monoclinic Ti5Nb2Mo5 intermetallic (C2/m, no. 12), (1 0 1) slab; DFT (r2SCAN); E_vac − E_F: 4.5 eV
rhombohedral copper hafnium nitride (CuHf4N3) (R-3m, no. 166), (01-18) slab; DFT (r2SCAN); E_vac − E_F: 3.0 eV
tetragonal yttrium beryllium carbide (Y2BeC2) (I4/mmm, no. 139), (1 1 0) slab; r2SCAN+rVV10; E_vac − E_F: 3.5 eV
hexagonal tantalum vanadium germanide (Ta2V3Ge) (P6_3/mmc, no. 194), (11-20) slab; DFT (r2SCAN); E_vac − E_F: 3.8 eV
Ir2Si (Pnma), (010) surface; DFT (LDA); E_vac − E_F: 5.4 eV
Fe2Co5Si (Pbam), (041) surface; DFT (r2SCAN); E_vac − E_F: 4.9 eV
monoclinic zirconium zinc sulfide (Zr4Zn2S) (C2/m, no. 12), (3 1 -1) slab; DFT (r2SCAN); E_vac − E_F: 4.0 eV
monoclinic Pd13Al2 intermetallic (C2/m, no. 12), (1 0 0) slab; DFT (r2SCAN); E_vac − E_F: 4.9 eV